Simulation summary

According to GGA-PBEsol, zinc sulphide (ZnS) (P3m1) (-2% biaxial strain in the (10-10) plane) has a mean electron mass of 0.17 m_e. In the lab, unstrained ZnS (phase not stated) shows an electron mass of 0.28 m_e (at Γ).
According to RS-DDH, C3H12InN (R3m) has a computed smallest direct gap of 7.701 eV.